Crystal & Symmetry & Case & Functional & Remark & Result \\
\hline
TiN(100) + 11.2 O/nm² (adsorbed on the bare surface) & - & removal of one surface atom as Ti(g), surface unit cell of 0.71 nm² & r2SCAN+rVV10 & not checked against measurements; a rebuilt layer, which a real surface needn't reach; an upper bound; the slab may be too thin & lowest removal energy found among the sites, with any ligands supplied by the surface 13.12 eV \\
non-crystalline InGaZnO4 & - & In atom (bonded to 5 O; 3.52 Å from the defect) at an O vacancy (charge 0; the missing O was bonded to 1 In and 3 Zn; nearest metals Zn at 1.7 Å, Zn at 1.9 Å, In at 2.0 Å, Zn at 2.5 Å and Ga at 3.5 Å) & LAK on r2SCAN geometries & such values missed their lab check, which had only other elements; a learned potential made the glass; it may ionize in a larger cell & indium-115 quadrupolar coupling C_Q 136 MHz \\
transition state of the gas-phase oxidative addition Pt(CH3)2(cod) + SiH4 → PtH(SiH3)(CH3)2(cod) & - & singlet path; cod: 1,5-cyclooctadiene & ωB97X-D3(BJ) & - & unsigned imaginary frequency ν_i 120 cm-1; q_Hirshfeld (first reactant fragment) 0.05 e \\
gas-phase dissociative ionization e⁻ + TiMeF → TiF + CH3⁺ + 2 e⁻ & - & - & ωB97M-V//ωB97X-D3(BJ) & not checked against measurements & thermochemical threshold E_th(0 K) 12.49 eV \\
ion-pair production in the gas phase (e + SnH2(AsH3) → SnH(AsH3)⁺ + H⁻ + e) & - & - & PBE0-D3(BJ)//ωB97X-D3(BJ) & not checked against measurements & thermochemical threshold E_th(0 K) 8.45 eV \\
Mo5Si3 & I4/mcm & (101) slab, outer planes as cut: Si/Mo/Mo/Si at depths of 0.0/0.4/1.1/1.5 Å, axes: 9.7 × 9.7 × 4.9 Å & r2SCAN+rVV10//rev-vdW-DF2 & not checked against measurements & E_vac − E_F 4.43 eV \\
Zr⁺ + Cl + 2e⁻ channel of gas-phase ZrCl electron ionization & - & - & CCSD(T)//ωB97X-D3(BJ) & not checked against measurements; a ground state's spin is unsure; an atom's spin-orbit lowering may be too small & thermochemical threshold E_th(0 K) 11.11 eV \\
Al(dmap) adsorbed on Al-terminated θ-CuAl2(001) precovered with 10.9 O per nm² & - & 1.46 nm² cell, dmap: 1-dimethylamino-2-propoxide & r2SCAN+rVV10//rev-vdW-DF2 & the same calculation in rev-vdW-DF2 missed its lab check on clean surfaces; the surface itself rearranges; the layer rearranges into a lower form than its reference; the layer has a lower arrangement that the search missed; may include a further rebuilding of the surface & energy of formation from Al(s), CH4(g), H2O(g), NH3(g) and H2(g) 0.73 eV; ΔE_ads relative to the clean surface (positive = weaker adsorption) -2.09 eV \\
a free-standing (010) film of 2 cation layers cut from non-polar orthorhombic (Pbcn) HfO2 & - & indexed on a 4.9 × 5.7 × 5.2 Å cell, bare & r2SCAN+rVV10 & not checked against measurements & layer-averaged cation Bader charge (cation layer 1 from the surface, mean of top and bottom) 2.59 e \\
MnP-type RhSi & - & J ⟂ [010] within the (101) surface plane, single crystal, Fuchs-Sondheimer-type diffuse surfaces with p = 0 & r2SCAN + a Boltzmann size-effect model & not checked against measurements; its bulk resistivity comes from a calculation that missed its lab check & ρ_film (5 nm, 295 K) 193 uOhm cm; ρ_film (10 nm, 295 K) 168 uOhm cm; ρ_film (20 nm, 295 K) 155 uOhm cm \\
amorphous mixed oxide of indium, gallium and zinc in the atomic proportions 1:3:2 & - & Zn atom (bonded to 5 O; to 4 O without the defect; 3.42 Å from the defect) at an O vacancy (charge +2; the missing O was bonded to 1 In and 2 Ga; nearest metals Ga at 2.3 Å, In at 2.3 Å, Ga at 2.8 Å, Ga at 3.2 Å and Ga at 3.2 Å) & HSE06 on r2SCAN geometries & such values missed their lab check; a learned potential made the glass & ⁶⁷Zn quadrupolar coupling constant C_Q 17.9 MHz \\
amorphous In-Ga-Zn oxide (In:Ga:Zn = 5:1:3) & - & O atom (of a hydroxyl; neighbours In at 2.16 Å (which has 6 O), In at 2.17 Å (6 O), In at 2.38 Å (5 O); H at 1.003 Å; 1.0 Å from the defect) at interstitial H (charge +1; as a hydroxyl; nearest metals Zn at 2.4 Å, In at 2.7 Å, In at 2.9 Å, In at 2.9 Å and In at 2.9 Å) & DFT-r2SCAN & such values missed their lab check; a learned potential made the glass; includes a lasting rearrangement of the glass & ¹⁷O NMR quadrupolar coupling parameter C_Q -4.38 MHz; EFG asymmetry parameter η 0.71 \\
β-Ga2O3 & C2/m & vacancy of Ga, on the Ga site with 4 O neighbours at a mean 1.84 Å, net spin 1 μB at charge 0 and 2 μB at charge -1, in a metastable form at charge 0 & HISS & one charge is never the lowest (negative U); may be a broken-symmetry spin state; the host also self-traps holes; such barriers missed their lab check, and real ones can be far lower & Marcus activation energy for hole capture by the defect in charge state -1 0.01 eV \\
otherwise H-passivated 4H-SiC(000-1) & - & reaction SiH2(g) + CH3* → CH2(SiH3)* (insertion in a surface bond) at a surface C atom, H bonded to a neighbouring C, A = 0.98 nm² per cell & transition-state theory on rev-vdW-DF2//r2SCAN+rVV10 & not checked against measurements; a structure isn't fully relaxed & log10 of the gas-surface reaction rate in s⁻¹ per free site at a reactant gas pressure of 1 Torr and 1100 °C 1.6; log10 of the gas-surface reaction rate in s⁻¹ per free site at a reactant gas pressure of 1 Torr and 1350 °C 1.8; log10 of the gas-surface reaction rate in s⁻¹ per free site at a reactant gas pressure of 1 Torr and 1600 °C 2.0 \\
perovskite-phase SrTiO3 with Hf occupying 4 of the Ti sites in 8 formula units & - & one quasi-random cell, stress-free, space group Cc, pseudocubic axes a ≤ b ≤ c, single domain at 0 K and fixed strain & r2SCAN+rVV10 with PBEsol's Born charges and ε∞ & this method missed its lab check; seems to include a switch that may be irreversible; the cell is polar, so this may be a frozen ferroelectric's response; omits the quantum motion that keeps real SrTiO3 non-polar & ε_r along a between E = −1 and +1 MV/cm 113; P_ind at 1 MV/cm along the less polarizable of +a and −a 5.18 μC cm⁻²; ESD at 1 MV/cm along a (stiffer bias polarity) 2.41 J/cm³; P_ind at 1 MV/cm along the more polarizable of +a and −a 14.71 μC cm⁻²; energy-storage density W at E = 1 MV/cm (E ∥ a, softer sense) 2.60 J/cm³ \\
the gas-phase reaction GeBr4 + H2S → GeBr3(SH) + HBr & - & - & ωB97M-V//PBE0-D3(BJ) & not checked against measurements & ΔH_298K for the reaction 23.4 kJ mol⁻¹; reaction Gibbs free energy at 298 K and 1 bar 18 kJ mol⁻¹; reaction Gibbs free energy at 500 K and 1 bar 14 kJ mol⁻¹; reaction Gibbs free energy at 700 K and 1 bar 10 kJ mol⁻¹ \\